Computed values

DFT-HSE06 gives wurtzite Zn0.67Mg0.33O with Ca on 16.7% of the cation sites (stress-free, one quasi-random Zn24Mg16Ca8O48 cell) (remark: this method missed its lab check) a calculated energy gap (counting any defect levels) of 3.63 eV.

HSE06 on r2SCAN+rVV10 geometries gives ZrO2 (polar orthorhombic Pca2₁) doped with Nd on 6.25% of the cation sublattice and charge-balanced by vacancies on 1.56% of O sites ((111)-oriented film at 0% epitaxial strain, biaxial, one Zr30Nd2O63 special quasirandom structure, uniform switching through the t-phase) (remark: 4f levels left out) a calculated energy gap (at the transition state) of 4.95 eV.

HSE06 on r2SCAN+rVV10 geometries gives cadmium-doped wurtzite ZnO (25% of cation sites) ((0001) film under 0% biaxial strain, one quasirandom Zn36Cd12O48 supercell, lowest of the unconstrained polarization-reversal paths found, 48 f.u. reversed) a calculated energy gap (at the transition state) of 2.02 eV.

r2SCAN+rVV10 predicts that h-BN-like Zn0.67Mg0.33O with 4.17% Ca substitution on the cation sublattice, layers constrained to be planar (zero pressure, one Zn30Mg16Ca2O48 SQS) (remark: the same calculation in HSE06 missed its lab check) has a calculated energy gap (counting any defect levels) of 1.95 eV.

HSE06 on r2SCAN+rVV10 geometries predicts that Al0.75Sc0.25N, layered hexagonal, buckling suppressed by constraint, cation-site dopants Zn (8.33%) and Zr (8.33%) (zero pressure, one Al28Sc12Zr4Zn4N48 SQS) (remark: this method missed its lab check) has a calculated energy gap (counting any defect levels) of 2.41 eV.

HSE06 on r2SCAN+rVV10 geometries gives calcium-doped wurtzite ZnO (8.33% of cation sites) ((0001) film under +2% biaxial strain, one quasirandom Zn44Ca4O48 supercell, lowest of the unconstrained polarization-reversal paths found, 48 f.u. reversed) a calculated energy gap (at the transition state) of 2.82 eV.

r2SCAN+rVV10 gives rock salt Al0.67Sc0.33N with As on 4.17% of the anion sites (zero pressure, one Al32Sc16N46As2 SQS) (remark: the same calculation in HSE06 missed its lab check) a calculated energy gap (counting any defect levels) of 0.89 eV.

r2SCAN+rVV10 predicts that rock-salt CaO with 4 Zn for Ca in 16 formula units (one quasi-random cell, stress-free, space group P1) (remark: not checked against measurements; functionals give different space groups) has a calculated energy gap of 3.63 eV.

HSE06 on r2SCAN+rVV10 geometries gives wz-AlN:Zn,Ge with 25% Zn and 25% Ge as percentages of all cation sites (zero external stress, single Al24Zn12Ge12N48 SQS cell, lowest-lying free (unconstrained) switching path found, 48-f.u. cell) a calculated energy gap (at the transition state) of 2.69 eV.

r2SCAN+rVV10 predicts that held-flat layered hexagonal AlN with O on the anion sublattice (6.25% of sites) and compensating vacancies on the cation sublattice (2.08% of sites) (clamped to the wurtzite phase's (0001) plane at -3% biaxial strain, Al47N45O3 cell) (remark: the same calculation in HSE06 missed its lab check) has a calculated energy gap (counting any defect levels) of 4.40 eV.

DFT (LDA) predicts that antipolar orthorhombic (Pbca) HfO2 with La on 6.25% of the cation sites, compensating vacancies on 1.56% of the O sites and uncompensated vacancies on 3.12% of the O sites (stress-free, one quasi-random Hf30La2O61 cell) (remark: not checked against measurements) has a calculated energy gap (counting any defect levels) of 0.37 eV.

HSE06 on r2SCAN+rVV10 geometries predicts that antipolar orthorhombic (Pbca) ZrO2 with Ca on 6.25% of the cation sites and compensating vacancies on 3.12% of the O sites (clamped to the polar phase's (001) plane at 0% biaxial strain, in its own lowest orientation, one quasi-random Zr30Ca2O62 cell) (remark: not checked against measurements) has a calculated energy gap (counting any defect levels) of 5.07 eV.

DFT-PBEsol gives Ga:ZrO2 in the antipolar Pbca phase, 6.25 cation% Ga, with compensating V_O on 1.56% of O sites (-3% biaxial strain relative to the polar phase's (111) plane, lowest-energy orientation for this phase, one Zr30Ga2O63 SQS cell) (remark: not checked against measurements) a calculated energy gap (counting any defect levels) of 3.42 eV.

r2SCAN+rVV10 predicts that Sc/Mo co-doped orthorhombic Pbcn HfO2 with 12.5% Sc and 6.25% Mo on the cation sites (zero pressure, one Hf26Sc4Mo2O64 SQS) (remark: not checked against measurements) has a calculated energy gap (counting any defect levels) of 2.52 eV.

HSE06 on r2SCAN+rVV10 geometries predicts that cation–anion co-doped tetragonal Hf0.5Zr0.5O2 (P42/nmc) with La on 6.25% of cation sites and H on 3.12% of anion sites (zero pressure, one Hf15Zr15La2O62H2 SQS) (remark: not checked against measurements) has a calculated energy gap (counting any defect levels) of 5.50 eV.

HSE06 on r2SCAN+rVV10 geometries gives polar orthorhombic (Pca21) Hf0.5Zr0.5O2 with Ca on 6.25% of the cation sites and compensating vacancies on 3.12% of the O sites ((001) film at 0% biaxial strain, one quasi-random Hf15Zr15Ca2O62 cell, uniform polarization reversal through the tetragonal structure) a calculated energy gap (at the transition state) of 5.34 eV.

DFT-HSE06 predicts that monoclinic Hf0.5Zr0.5O2 (P21/c) alloyed with Sr and Ta at 6.25% and 12.5% of the metal sites, respectively (zero pressure, one Hf13Zr13Ta4Sr2O64 SQS) (remark: not checked against measurements) has a calculated energy gap (counting any defect levels) of 5.15 eV.

HSE06 on r2SCAN+rVV10 geometries gives a bilayer of GaSe-type Ga2SSe (Se-Ga-Ga-S from the bottom) on HfS2 in AbC AbbA stacking (stacking order: bottom → top, anions: uppercase, in-plane lattices: strained to match) (remark: not checked against measurements) a calculated energy gap of 1.47 eV.

DD-PBE0 on r2SCAN+rVV10 geometries predicts that Mg-doped rock-salt CaO (4 Mg replacing Ca in 16 formula units) (one SQS supercell relaxed to zero stress, Cm symmetry) (remark: not checked against measurements) has a calculated energy gap of 6.62 eV.

HSE06 on r2SCAN+rVV10 geometries predicts that Hf0.5Zr0.5O2 (polar orthorhombic Pca2₁) doped with Ga on 12.5% of the cation sublattice and charge-balanced by vacancies on 3.12% of O sites ((001) thin film, in-plane biaxial strain -2%, one Hf14Zr14Ga4O62 quasirandom supercell, homogeneous ferroelectric switching along the polar/spacer layer-exchange path) has a calculated energy gap (at the transition state) of 4.85 eV.

DFT (LDA) gives AlN, layered hexagonal, buckling suppressed by constraint, cation-site dopants Zn (16.7%) and Ti (16.7%) (in-plane cell vectors of the wurtzite phase's (0001) plane scaled by +2% biaxial strain, one special quasi-random Al32Zn8Ti8N48 cell) (remark: the same calculation in HSE06 missed its lab check) a calculated energy gap (counting any defect levels) of 0.12 eV.

HSE06 on r2SCAN+rVV10 geometries gives bilayer GaSe-type Ga2SeTe, AbbA CbbC stacking, top layer flipped relative to the bottom one so that Se faces Se, top layer Se-Ga-Ga-Te from the bottom (atomic planes listed from the bottom, A/B/C for anions and a/b/c for cations) (remark: not checked against measurements) a calculated energy gap of 1.77 eV.

HSE06 on r2SCAN+rVV10 geometries gives non-polar orthorhombic (Pbcn) Hf0.5Zr0.5O2 with Ge on 3.12% of the cation sites and Ce on 3.12% of the cation sites (stress-free, one quasi-random Hf15Zr15GeCeO64 cell) (remark: not checked against measurements) a calculated energy gap (counting any defect levels) of 4.32 eV.

DFT-PBEsol predicts that tetragonal (P42/nmc) Hf0.5Zr0.5O2 with Tb on 6.25% of the cation sites and compensating vacancies on 1.56% of the O sites (stress-free, one quasi-random Hf15Zr15Tb2O63 cell) (remark: not checked against measurements; 4f levels left out) has a calculated energy gap (counting any defect levels) of 4.10 eV.